Simulation summary

At the derived from HSE06, and from the Bethe-Salpeter equation (on r2SCAN's bands, from G0W0's gap), with any spin-orbit correction level, scandium disilicate in P43212 (gap: G0W0) shows a lowest bright exciton energy (incl. any SOC shift) of 6.69 eV. According to derived from HSE06, and from the Bethe-Salpeter equation (on r2SCAN's bands, from G0W0's gap), with any spin-orbit correction, Y2Ge2O7 in C2/m (gap: G0W0) has a lowest bright exciton energy (incl. any SOC shift) of 6.19 eV. According to derived from HSE06, and from the Bethe-Salpeter equation (on r2SCAN's bands, from G0W0's gap), with any spin-orbit correction, SrY2O4 in Pnma has a lowest bright exciton energy (incl. any SOC shift) of 6.04 eV. At the derived from HSE06, and from the Bethe-Salpeter equation (on r2SCAN's bands, from G0W0's gap), with any spin-orbit correction level, molybdenum trioxide in P4mm (gap: G0W0) shows a lowest bright exciton energy (incl. any SOC shift) of 1.66 eV. According to derived from the Bethe-Salpeter equation (on r2SCAN's bands, from G0W0's gap), with any spin-orbit correction, sodium orthotantalate in P2/c (gap: G0W0) has a lowest bright exciton energy (incl. any SOC shift) of 5.66 eV. At the derived from HSE06, and from the Bethe-Salpeter equation (on r2SCAN's bands, from G0W0's gap), with any spin-orbit correction level, calcium peroxide in C2/c (gap: G0W0) shows a lowest bright exciton energy (incl. any SOC shift) of 6.16 eV. At the derived from HSE06, and from the Bethe-Salpeter equation (on r2SCAN's bands, from G0W0's gap), with any spin-orbit correction level, Ca7Ge4Cl28 in P-1 shows a lowest bright exciton energy (incl. any SOC shift) of 5.03 eV. At the derived from HSE06, and from the Bethe-Salpeter equation (on r2SCAN's bands, from G0W0's gap), with any spin-orbit correction level, BaMgSnWO6 in R3m shows a lowest bright exciton energy (incl. any SOC shift) of 3.47 eV. According to derived from HSE06, and from the Bethe-Salpeter equation (on r2SCAN's bands, from G0W0's gap), with any spin-orbit correction, Ag(C3H4N2)2(BF4) in P-1 has a lowest bright exciton energy (incl. any SOC shift) of 4.90 eV. At the derived from HSE06, and from the Bethe-Salpeter equation (on r2SCAN's bands, from G0W0's gap), with any spin-orbit correction level, SrHfTi2O7 in I-4m2 (gap: G0W0) shows a lowest bright exciton energy (incl. any SOC shift) of 3.79 eV. At the derived from HSE06, and from the Bethe-Salpeter equation (on r2SCAN's bands, from G0W0's gap), with any spin-orbit correction level, InPCl8 in I-4 (gap: G0W0) shows a lowest bright exciton energy (incl. any SOC shift) of 5.64 eV.